Computed values

C₂₈H₁₄O₆ (P2₁/c, no. 14), at 8 GPa / HSE06+D3(BJ) / calculated band gap: 0.91 eV
MgCr₃VTe₈ (magnesium chromium vanadium telluride) (R3m, no. 160) / PET-OMat-S (machine-learned potential) / polycrystalline shear modulus in the Voigt-Reuss-Hill approximation: 13.77 GPa / VRH-averaged elastic modulus E: 36.44 GPa / elastic constant C11: 58.40 GPa / elastic constant C12: 32.91 GPa / elastic constant C13: 20.14 GPa / elastic constant C33: 50.29 GPa